Computed values

- CdInPSe in R3m: PET-OMAD-S (machine-learned potential) (remark: without LO-TO splitting) highest zone-center phonon 301 cm-1
- BaCu3O4 in Cmmm, +2% biaxial strain in the (010) plane: PBEsol (remark: without LO-TO splitting) highest zone-center phonon 531 cm-1
- Al2SiS in I-42d: PET-OMAD-S (machine-learned potential) (remark: without LO-TO splitting) highest zone-center phonon 475 cm-1
- NbMoSi4C6 in Pmm2: r2SCAN (remark: without LO-TO splitting) highest zone-center phonon 868 cm-1